Simulation summary

Calculations on monoclinic C6H18Cl4P2Si [P2_1/c] (external pressure of 0.5 GPa) with r2SCAN+rVV10 yield a calculated bandgap of 4.84 eV.
With PBEsol+SOC, we obtain for MoFe2Pt3 [P4/mmm] a calculated bandgap of 0.00 eV.
Calculations on Hf6GeAs2 [P3] with r2SCAN yield a calculated bandgap of 0.00 eV.
With LDA, we obtain for triclinic NaSeO4 [P-1] a calculated bandgap of 2.83 eV.
Calculations on NiAs-type IrSn [P6_3/mmc] (external pressure of 12 GPa) with HSE06 yield a calculated bandgap of 0.00 eV.
Calculations on monoclinic ordered Hg0.2Zn0.8Se0.2Te0.8 [Cm] (external pressure of 3 GPa) with PBEsol yield a calculated bandgap of 0.59 eV.
Calculations on orthorhombic TaMo6 [Fmmm] with HSEsol yield a calculated bandgap of 0.00 eV.
In the lab, Y2O3 (Ia-3) at ambient pressure shows a band gap of 5.5 eV. With HSE06, we obtain for Gd2S3-type yttrium oxide (external pressure of 2.5 GPa) a calculated bandgap of 4.29 eV.